PBEsol (partly with r2SCAN force constants) + T-matrix and Boltzmann transport run on 3C-SiC (space group F-43m), interstitial Fe, neutral, 2 unpaired electrons, 1e20 defects/cm³, 300 K, relaxation-time approximation (remark: the same calculation in r2SCAN missed its lab check; leaves out scattering by the defect's spin or reorientation; may not be converged in the phonon mesh; from a small supercell, whose images affect the defect strongly; the force constants are rough) finished: phonon frequency f_50 at 50% of the accumulated κ_ph = 2.0 THz, phonon mean free path at 50% cumulative thermal conductivity = 1900 nm
PBEsol (partly with r2SCAN force constants) + T-matrix and Boltzmann transport run on diamond (C), substitutional scandium atom, charge state -1, free-carrier scattering neglected, defect concentration 1 × 10²⁰ cm⁻³, T = 300 K, RTA (remark: the same calculation in r2SCAN missed its lab check on dopants that give free carriers; may not be converged in the phonon mesh; from a small supercell, whose images affect the defect strongly) finished: phonon frequency f_50 at 50% of the accumulated κ_ph = 9.8 THz, phonon mean free path at 50% cumulative thermal conductivity = 180 nm
HSE06 (partly with r2SCAN force constants) + T-matrix and Boltzmann transport run on MgO (space group Fm-3m), As on O's site, charge -1, no free-carrier scattering, 1e20 defects/cm³, 300 K, relaxation-time approximation (remark: the same calculation in r2SCAN missed its lab check on dopants that give free carriers; the defect's scattering is probably a little low) finished: phonon frequency f_50 at 50% of the accumulated κ_ph = 5.0 THz, phonon mean free path at 50% cumulative thermal conductivity = 32 nm
HSE06 (partly with r2SCAN force constants) + T-matrix and Boltzmann transport run on zinc-blende InP (space group F-43m), Au on In's site, charge -2, no free-carrier scattering, 1e20 defects/cm³, 300 K, relaxation-time approximation (remark: the same calculation in r2SCAN missed its lab check on dopants that give free carriers; the defect's scattering is probably a little low) finished: phonon frequency f_50 at 50% of the accumulated κ_ph = 1.2 THz, phonon mean free path at 50% cumulative thermal conductivity = 280 nm